According to r2SCAN + a Boltzmann-Landauer line model, a polycrystalline CsCl-prototype IrAl wire with a 1-nm nonconductive liner (trench twice as deep as wide, 295 K, diffuse walls, grain length three times the conductor's width) (remark: not checked against measurements; some of the line model's inputs missed their lab checks; the functionals differ widely on the bulk resistivity; the grain boundaries' resistance may not be converged) has a line resistance per unit length at 12 nm trench width of 2200 Ω/μm. At the LAK + a Boltzmann-Landauer line model level, a polycrystalline MnP-type NiSi interconnect line with no liner (trench twice as deep as wide, 295 K, diffuse walls, grains as long as the conductor is wide) (remark: not checked against measurements; some of the line model's inputs missed their lab checks; the grain boundaries' resistance may not be converged; the grain boundaries' resistance may depend on the cell) shows a line resistance per unit length at 8 nm trench width of 3880 Ω/μm, a line resistance per unit length at 10 nm trench width of 2090 Ω/μm, a line resistance per unit length at 15 nm trench width of 692 Ω/μm, a line resistance per unit length at 20 nm trench width of 323 Ω/μm and a line resistance per unit length at 50 nm trench width of 32.8 Ω/μm. At the LAK + a Boltzmann-Landauer line model level, a polycrystalline Cu (fcc) line with a 1 nm nonconducting liner (trench twice as deep as wide, 295 K, diffuse walls, grain length three times the conductor's width) (remark: not checked against measurements; some of the line model's inputs missed their lab checks; the grain boundaries' resistance may not be converged; the grain boundaries' resistance may depend on the cell) shows a line resistance per unit length at 12 nm trench width of 313 Ω/μm. At the PBEsol + a Boltzmann-Landauer line model level, a polycrystalline Rh (fcc) line with a 1 nm nonconducting liner (trench twice as deep as wide, 295 K, diffuse walls, grain length a third of the conductor's width) (remark: not checked against measurements; some of the line model's inputs missed their lab checks) shows a line resistance per unit length at 12 nm trench width of 829 Ω/μm. At the LAK + a Boltzmann-Landauer line model level, a polycrystalline fluorite NiSi2 interconnect line with a 0.5 nm nonconducting liner (trench twice as deep as wide, 295 K, diffuse walls, grains as long as the conductor is wide) (remark: not checked against measurements; some of the line model's inputs missed their lab checks; the grain boundaries' resistance may not be converged) shows a line resistance per unit length at 8 nm trench width of 8460 Ω/μm, a line resistance per unit length at 10 nm trench width of 4240 Ω/μm, a line resistance per unit length at 15 nm trench width of 1270 Ω/μm, a line resistance per unit length at 20 nm trench width of 563 Ω/μm and a line resistance per unit length at 50 nm trench width of 50.3 Ω/μm. According to r2SCAN + a Boltzmann-Landauer line model, a polycrystalline CsCl-prototype RhAl wire with a 1-nm nonconductive liner (trench twice as deep as wide, 295 K, diffuse walls, no grain boundaries) (remark: not checked against measurements; some of the line model's inputs missed their lab checks) has a line resistance per unit length at 12 nm trench width of 755 Ω/μm. According to r2SCAN + a Boltzmann-Landauer line model, a polycrystalline CsCl-prototype NiAl wire with a 1-nm nonconductive liner (trench twice as deep as wide, 295 K, diffuse walls, grain length three times the conductor's width) (remark: not checked against measurements; some of the line model's inputs missed their lab checks; the grain boundaries' resistance may not be converged; the grain boundaries' resistance may depend on the cell) has a line resistance per unit length at 12 nm trench width of 594 Ω/μm. According to LAK + a Boltzmann-Landauer line model, a polycrystalline C11b MoSi2 interconnect line with no liner (trench twice as deep as wide, 295 K, diffuse walls, grains as long as the conductor is wide) (remark: not checked against measurements; some of the line model's inputs missed their lab checks; the grain boundaries' resistance may depend on the cell; the grain boundaries' resistance may not be converged) has a line resistance per unit length at 8 nm trench width of 44400 Ω/μm, a line resistance per unit length at 10 nm trench width of 22900 Ω/μm, a line resistance per unit length at 15 nm trench width of 6920 Ω/μm, a line resistance per unit length at 20 nm trench width of 2970 Ω/μm and a line resistance per unit length at 50 nm trench width of 210 Ω/μm.